First-principles data

r²SCAN+rVV10 run on amorphous Zr58Al37Ti5 oxide (remark: a learned potential made the glass; this method failed its lab check; its conductivities tend to be low) finished: Allen-Feldman thermal conductivity at 300 K = 1.09 W/(m K), thermal diffusivity at 300 K = 0.435 mm²/s
r²SCAN+rVV10 run on amorphous As37Se34Te29 (remark: a learned potential made the glass; this method failed its lab check; its conductivities tend to be low) finished: Allen-Feldman thermal conductivity at 300 K = 0.135 W/(m K), thermal diffusivity at 300 K = 0.105 mm²/s
r²SCAN+rVV10 run on amorphous Si0.65Ca0.24Al0.11O0.91N0.53 (remark: a learned potential made the glass; this method failed its lab check; its conductivities tend to be low) finished: Allen-Feldman thermal conductivity at 300 K = 0.999 W/(m K), thermal diffusivity at 300 K = 0.484 mm²/s
r²SCAN+rVV10 run on amorphous Si0.6Mg0.4O0.7N0.6 (remark: a learned potential made the glass; this method failed its lab check; its conductivities tend to be low) finished: Allen-Feldman thermal conductivity at 300 K = 1.18 W/(m K), thermal diffusivity at 300 K = 0.527 mm²/s
r²SCAN+rVV10 run on amorphous Nb54Hf46 oxide (remark: a learned potential made the glass; this method failed its lab check; its conductivities tend to be low) finished: Allen-Feldman thermal conductivity at 300 K = 0.743 W/(m K), thermal diffusivity at 300 K = 0.324 mm²/s
r²SCAN+rVV10 run on amorphous H5Si95 (mass density 2.243 g cm⁻³) (remark: a learned potential made the glass; this method failed its lab check; its conductivities tend to be low) finished: Allen-Feldman thermal conductivity at 300 K = 0.747 W/(m K), thermal diffusivity at 300 K = 0.450 mm²/s
r²SCAN+rVV10 run on amorphous Hf0.6Al0.4O0.72N0.72 (remark: a learned potential made the glass; this method failed its lab check; its conductivities tend to be low) finished: Allen-Feldman thermal conductivity at 300 K = 0.764 W/(m K), thermal diffusivity at 300 K = 0.313 mm²/s
r²SCAN+rVV10 run on amorphous In2O3/Ga2O3-doped SnO2 (14.7 mol% In2O3 and 8 mol% Ga2O3) (remark: a learned potential made the glass; this method failed its lab check; its conductivities tend to be low) finished: Allen-Feldman thermal conductivity at 300 K = 0.794 W/(m K), thermal diffusivity at 300 K = 0.325 mm²/s
r²SCAN+rVV10 run on amorphous B2O3-Al2O3-SiO2 (molar ratio 34.5:33.6:31.9) (remark: a learned potential made the glass; this method failed its lab check; its conductivities tend to be low) finished: Allen-Feldman thermal conductivity at 300 K = 0.878 W/(m K), thermal diffusivity at 300 K = 0.437 mm²/s
r²SCAN+rVV10 run on amorphous B19C61H12N8 (mass density 2.647 g cm⁻³) (remark: a learned potential made the glass; the glass is under strong stress; this method failed its lab check; its conductivities tend to be low) finished: Allen-Feldman thermal conductivity at 300 K = 1.84 W/(m K), thermal diffusivity at 300 K = 0.861 mm²/s
r²SCAN+rVV10 run on amorphous In0.81Ga0.19O1.5 (remark: a learned potential made the glass; this method failed its lab check; its conductivities tend to be low) finished: Allen-Feldman thermal conductivity at 300 K = 0.806 W/(m K), thermal diffusivity at 300 K = 0.320 mm²/s
r²SCAN+rVV10 run on amorphous In2O3-Ga2O3-MgO (molar ratio 49.2:20.3:30.5) (remark: a learned potential made the glass; this method failed its lab check; its conductivities tend to be low) finished: Allen-Feldman thermal conductivity at 300 K = 0.802 W/(m K), thermal diffusivity at 300 K = 0.314 mm²/s
r²SCAN+rVV10 run on amorphous HfO2-TiO2-La2O3 (molar ratio 68.9:21.9:9.3) (remark: a learned potential made the glass; this method failed its lab check; its conductivities tend to be low) finished: Allen-Feldman thermal conductivity at 300 K = 0.795 W/(m K), thermal diffusivity at 300 K = 0.324 mm²/s
r²SCAN+rVV10 run on amorphous TiO2-PbO-Nb2O5 (molar ratio 88.1:8.3:3.6) (remark: a learned potential made the glass; this method failed its lab check; its conductivities tend to be low) finished: Allen-Feldman thermal conductivity at 300 K = 1.08 W/(m K), thermal diffusivity at 300 K = 0.417 mm²/s
r²SCAN+rVV10 run on amorphous Te43Ge40S17 (remark: a learned potential made the glass; this method failed its lab check; its conductivities tend to be low) finished: Allen-Feldman thermal conductivity at 300 K = 0.149 W/(m K), thermal diffusivity at 300 K = 0.115 mm²/s
r²SCAN+rVV10 run on amorphous C (mass density 2.8 g cm⁻³) (remark: a learned potential made the glass; this method failed its lab check; its conductivities tend to be low) finished: Allen-Feldman thermal conductivity at 300 K = 2.03 W/(m K), thermal diffusivity at 300 K = 1.04 mm²/s